First-principles data

Q: What does harmonic transition-state theory on RPBE//rev-vdW-DF2 give for the reaction Ru(Me-amd)2(CO)2* + O* → Ru(Me-amd)(CO)2* + CH3NC(CH3)(O)NCH3* on Ru(10-15) (Me-amd: N,N'-dimethylacetamidinate) (remark: a much lower path may exist; only an estimate, as no saddle converged; further bonds break past the saddle)?
A: The log10 k_fwd (s⁻¹ per site, unit coverages) at 200 °C is -13.6, the log10 k_fwd (s⁻¹ per site, unit coverages) at 300 °C is -8.7, the log10 k_fwd (s⁻¹ per site, unit coverages) at 400 °C is -5.2 and the log10 of the backward rate constant in site⁻¹ s⁻¹ at 300 °C and unit coverages is -8.3.

Task: estimate the harmonic transition-state theory on rev-vdW-DF2 result for MoCl2* → MoCl* + Cl* on Mo(110) precovered with 7.1 Cl/nm² (lateral cell area: 1.12 nm²) (remark: this method missed its lab check on clean surfaces' barriers; the layer rearranges into a higher form than its reference, and a lower one may exist; the saddle has no imaginary mode on a rigid slab).
Answer: log10 of the forward rate constant in s⁻¹ at 200 °C 6.6, log10 of the forward rate constant in s⁻¹ at 300 °C 7.6, log10 of the forward rate constant in s⁻¹ at 400 °C 8.3 and log10 of the backward rate constant in site⁻¹ s⁻¹ at 300 °C and unit coverages 7.6